First-principles data

| Compound | Space group | System | Functional | Remark | Result |
|---|---|---|---|---|---|
| Sc₂Co₄SnGe | P4/nmm | at the lattice parameters of Sc₂Ir₄SnGe | HISS | - | density of states within about 0.4 eV of the Fermi level 0.253 states/eV per atom |
| Co₈Fe₄SnSi₃ | Pm3̄m | - | WC | - | density of states within about 0.4 eV of the Fermi level 1.100 states/eV per atom; spin polarisation near the Fermi level -64.18 %; largest spin moment on one atom 2.754 μB |
| W₂V₂STe₇ | P3m1 | (0001) in-plane biaxial strain of +2% | rev-vdW-DF2 | - | density of states within about 0.4 eV of the Fermi level 0.363 states/eV per atom; spin polarisation near the Fermi level -13.06 %; largest spin moment on one atom 0.895 μB; energy relative to the unstrained cell 8.222 meV/atom; mean in-plane stress, positive in tension 2.739 GPa |
| HfTaSi₄C₆ | Cm | - | MS2 | - | density of states within about 0.4 eV of the Fermi level 0.271 states/eV per atom |
| TiRuAl | Amm2 | under uniaxial strain of +3% in the [001] direction, other dimensions fixed | r2SCAN | - | density of states within about 0.4 eV of the Fermi level 0.918 states/eV per atom; energy relative to the unstrained cell 9.968 meV/atom; uniaxial stress, positive in tension 7.202 GPa |
| NbSnTeS₂Se | Cm | - | r2SCAN | - | density of states within about 0.4 eV of the Fermi level 0.362 states/eV per atom |
| Mg₂AgAu₃Zn₁₀ | Cm | - | N12 | - | density of states within about 0.4 eV of the Fermi level 0.274 states/eV per atom |
| U₄Te₃O₄ | I4/mmm | +1.5% strain applied along the [001] axis | optPBE-vdW | doubtful | density of states within about 0.4 eV of the Fermi level 1.694 states/eV per atom; spin polarisation near the Fermi level 95.28 % |
| Ba2TiRuO6 | P4/mmm | P4/mmm order with 67% unlike pairs | HSE06 | - | density of states within about 0.4 eV of the Fermi level 0.318 states/eV per atom |
| Ga₂GeTe | Pmn2₁ | - | WC | - | density of states within about 0.4 eV of the Fermi level 0.050 states/eV per atom |
| In₈Sb₂AsP₃ | Pm | - | HSE06 | - | density of states within about 0.4 eV of the Fermi level 0.280 states/eV per atom |
| V₂CrIr₉ | P4/mmm | - | PBEsol | - | density of states within about 0.4 eV of the Fermi level 0.732 states/eV per atom; spin polarisation near the Fermi level 23.02 %; shear modulus (Hill average) 237.7 GPa; Young's modulus (Hill average) 581.8 GPa; elastic constant C11 588.1 GPa; elastic constant C12 232.6 GPa |
| Zr₃Bi₂Sb | Cmcm | under uniaxial strain of -4.5% in the [010] direction, other dimensions fixed | PBEsol | - | density of states within about 0.4 eV of the Fermi level 0.642 states/eV per atom; energy relative to the unstrained cell 34.91 meV/atom; uniaxial stress, positive in tension -11.19 GPa |
| SnGeSi₇C₃ | Cm | (001) in-plane biaxial strain of -1.5% | r2SCAN | - | density of states within about 0.4 eV of the Fermi level 0.158 states/eV per atom; energy relative to the unstrained cell 4.991 meV/atom; mean in-plane stress, positive in tension -3.378 GPa |
| Zr₂Li₃Ga | Fmmm | - | r2SCAN | - | density of states within about 0.4 eV of the Fermi level 0.512 states/eV per atom |
| Sc₂TiN₃ | Cmmm | - | r2SCAN | - | density of states within about 0.4 eV of the Fermi level 0.216 states/eV per atom |
| HfTa₂Ir₃Zn₆ | Cmm2 | - | LDA | - | density of states within about 0.4 eV of the Fermi level 0.502 states/eV per atom |
| Sr₂CaMgCu₄Sb₄ | C2/m | - | r2SCAN | - | density of states within about 0.4 eV of the Fermi level 0.088 states/eV per atom |
| barium bismuth oxide | Pm3̄m | P = 6 GPa | HSE06 | doubtful: the cells may differ in a second way, such as a distortion that only some of them made, so their differences needn't come from the stated change | density of states within about 0.4 eV of the Fermi level 0.118 states/eV per atom |
| C₁₀H₆Br₂AgI₄N₂ | P1̄ | P = 3 GPa | LDA | doubtful: the average over energy may be far from the value at the Fermi level itself, and can even change the other way | density of states within about 0.4 eV of the Fermi level 0.120 states/eV per atom |
| Ag₇AuAl₂Sb | Cm | - | WC | - | density of states within about 0.4 eV of the Fermi level 0.295 states/eV per atom |
| MoMnAs | P4̄3m | +1.5% strain applied along the [110] axis | r2SCAN+SOC | - | density of states within about 0.4 eV of the Fermi level 0.403 states/eV per atom |
| Hf₂IrPtCu₂Al₂ | Pmmm | - | r2SCAN | - | density of states within about 0.4 eV of the Fermi level 0.364 states/eV per atom; energy relative to the P-4m2 order 110.8 meV/atom |
| Sn2Cu5S7 | C2 | +2.4% biaxial strain in the (100) plane | HSEsol | - | density of states within about 0.4 eV of the Fermi level 0.302 states/eV per atom |